Computed values

α-cristobalite SiO2(101) surface with 4.9 single silanol groups per nm², band of the O-H stretch of hydrogen-bonded OH bonded to Si (2 modes per cell) at the reacting site before the step Hf-O-H* + GaMe3 → Hf-O-GaMe2* + CH4 (earlier: HfCl4 binds at O-H and loses Cl as HCl, then H2O replaces the grafted group's Cl with OH, releasing HCl (three times)), 1.6 nm² per periodic cell by DFT-PBEsol (remark: not checked against measurements; rough, from few k-points) -> infrared intensity per cell, sum of the two in-plane polarizations 3400 km/mol